Within r2SCAN, cubic TaRu4Al3 (Im-3m) is found to have a V/N of 14 Å3/atom. Within r2SCAN, tetragonal BeGa2SiAs4 (I-4) is found to have an E_f of -0.4 eV/atom. hexagonal Ta4CN3 (P-6m2) was studied in r2SCAN, where its ρ equals 14.78 g cm⁻³, its decomposition energy ΔEd (compound minus competing phases) equals 102 meV per atom, its cohesive energy of the solid equals 7.81 eV/atom and its density of states at the Fermi level equals 0.44 per eV per atom. Within r2SCAN+rVV10, Sc(0001) on Sc2O3(110) (bixbyite structure) (remark: this method failed a lab check: a work of adhesion's change between two substrates) is found to have an interfacial work of separation of 1.99 J/m², an effective work of adhesion min(W_sep, 2γ_metal) of 1.99 J/m² and a contact angle of 71.0 deg. Within r2SCAN+rVV10 with HSE06 band edges, Pd3P2S8 (0001) with a ScVO4 (100) overlayer is found to have a valence band offset (ScVO4 relative to Pd3P2S8) of -1.14 eV and a conduction band offset (ScVO4 relative to Pd3P2S8) of 0.473 eV. Within r2SCAN+rVV10 with HSE06 band edges, YCuS2 (100) with a CaS (100) overlayer is found to have a valence band offset (CaS relative to YCuS2) of -0.747 eV and a conduction band offset (CaS relative to YCuS2) of -0.00323 eV. Lu2O3 (100) with a TaON (100) overlayer was studied in r2SCAN+rVV10, where its interfacial work of separation equals 1.83 J/m², its shortest distance across the interface equals 1.84 angstrom and its dipole-induced potential shift at the interface equals 0.231 eV. Within HSE06, hexagonal NaSi2N3 (P61) is found to have a computed smallest direct gap of 4.84 eV. Within r2SCAN, eta-carbide-type Ti4Ni2O is found to have an E_f of -1.1 eV/atom. Within r2SCAN+rVV10 with HSE06 band edges, the 1L-MoSSe (Se side down)/Ca2N interface (remark: this method failed a lab check: a barrier's change between two contacts, against spectra) is found to have a Schottky barrier Φn of 0.415 eV and a Schottky barrier Φp of 1.53 eV. SnS2 (0001) with a TaTe2 (20-1) overlayer was studied in r2SCAN+rVV10 (remark: this method failed a lab check: work of separation), where its interfacial work of separation equals 0.296 J/m². SiC2N4 (110) with a Ge (110) overlayer was studied in r2SCAN+rVV10 with HSE06 band edges, where its valence band offset (Ge relative to SiC2N4) equals 2.49 eV and its conduction band offset (Ge relative to SiC2N4) equals -2.40 eV. VH2 (111) with an Al (111) overlayer was studied in r2SCAN+rVV10, where its interfacial work of separation equals 1.84 J/m², its shortest distance across the interface equals 1.86 angstrom and its contact potential difference Φ(Al) − Φ(VH2) equals -0.391 eV. Within r2SCAN+rVV10, IrP3 (100) with an Ag (100) overlayer is found to have a shortest distance across the interface of 2.49 angstrom and a dipole-induced potential shift at the interface of -0.841 eV. I41/amd HfSiO4(100) on P4mm PbTiO3(100) was studied in r2SCAN+rVV10 with HSE06 band edges, where its valence band offset (HfSiO4 relative to PbTiO3) equals -1.16 eV and its conduction band offset (HfSiO4 relative to PbTiO3) equals 3.27 eV. Within r2SCAN+rVV10, CaS (100) with a PrH2 (110) overlayer, fit 2 is found to have a shortest distance across the interface of 2.45 angstrom and a dipole-induced potential shift at the interface of -0.270 eV. Within r2SCAN, cubic TiTaRe2 (Fm-3m) is found to have a modulus of rigidity of 125 GPa and a Young's modulus E of 325 GPa. Within r2SCAN, Hf3Nb2AlSn3 (P63/mcm) is found to have a ρ of 10.28 g cm⁻³, a decomposition energy ΔEd (compound minus competing phases) of -19 meV per atom, a cohesive energy of the solid of 5.46 eV/atom and a density of states at the Fermi level of 0.28 per eV per atom. Within r2SCAN+rVV10, Fm-3m Al(100) on I4/mmm Sr2TiO4(001) (remark: this method failed a lab check: work of separation) is found to have an interfacial work of separation of 1.35 J/m². Within r2SCAN+rVV10 with HSE06 band edges, cubic ZnS (110) with a KN3 (100) overlayer is found to have a valence band offset (KN3 relative to ZnS) of -0.787 eV and a conduction band offset (KN3 relative to ZnS) of 1.33 eV. Within r2SCAN+rVV10 with HSE06 band edges, SrGd2O4 (001) with a Pb3O4 (100) overlayer, fit 2 (remark: 4f levels left out) is found to have a valence band offset (Pb3O4 relative to SrGd2O4) of 0.772 eV and a conduction band offset (Pb3O4 relative to SrGd2O4) of -2.57 eV. Within r2SCAN+rVV10, cubic ZnS (110) with a Mo2N (100) overlayer (remark: this method failed a lab check: work of separation) is found to have an interfacial work of separation of 1.35 J/m². Ni(001) on ZrO2(100) (polar orthorhombic hafnia structure) was studied in r2SCAN+rVV10 (remark: this method failed a lab check: a work of adhesion's change between two substrates), where its interfacial work of separation equals 1.82 J/m², its effective work of adhesion min(W_sep, 2γ_metal) equals 1.82 J/m² and its contact angle equals 112 deg. Experiment gives Ni on ZrO2 a work of adhesion of 0.9 J/m² (liquid metal). F-43m GaSb(110) on Immm CsS(101) was studied in r2SCAN+rVV10 with HSE06 band edges, where its valence band offset (GaSb relative to CsS) equals 1.05 eV and its conduction band offset (GaSb relative to CsS) equals -1.04 eV. GeSe (001) with a GaSb (110) overlayer was studied in r2SCAN+rVV10, where its interfacial work of separation equals 0.384 J/m², its shortest distance across the interface equals 2.49 angstrom and its dipole-induced potential shift at the interface equals -0.0790 eV. BaMoO4 (001) with a NbRh3 (100) overlayer was studied in r2SCAN+rVV10, where its shortest distance across the interface equals 2.04 angstrom and its dipole-induced potential shift at the interface equals 1.19 eV. Pm-3m LaPb3(110) on F-43m VFeSb(110) was studied in r2SCAN+rVV10, where its shortest distance across the interface equals 2.68 angstrom and its dipole-induced potential shift at the interface equals -0.896 eV. Within r2SCAN+rVV10, a Bi2Se3/WSe2 heterobilayer (remark: unreliable, as it has next to no gap) is found to have an adhesion energy of 15.3 meV Å⁻² and an interface spacing of 3.45 angstrom. Within r2SCAN+rVV10 with HSE06 band edges, AuBr (001) with a BaO (100) overlayer, fit 2 is found to have a valence band offset (BaO relative to AuBr) of 0.731 eV and a conduction band offset (BaO relative to AuBr) of 1.45 eV. Within r2SCAN+rVV10, R-3m Bi(01-12) on P42/mnm ZnSb2O6(100) (remark: this method failed a lab check: work of separation) is found to have an interfacial work of separation of 0.692 J/m². Within r2SCAN, amorphous SiO2/HfO2 with an oxide layer of 50% Al and 50% Tb (remark: a learned potential made the glass) is found to have a thickness gain of 2.29 angstrom and a formation energy per cation from the crystalline oxide of 0.155 eV. orthorhombic LaCuO3 (Pbcm) was studied in r2SCAN+U, where its modulus of rigidity equals 54 GPa and its Young's modulus E equals 143 GPa.